BH2* on hfac-precovered Rh(111) (1.3 hfac/nm²) (1.57 nm² cell, hfac: hexafluoroacetylacetonate) was studied in rev-vdW-DF2, where its shortest B-Rh distance (adsorbate B, surface Rh) equals 2.10 Å, its shortest H-Rh distance (adsorbate H, surface Rh) equals 1.65 Å and its longest B–H bond in the adsorbed species equals 1.46 Å.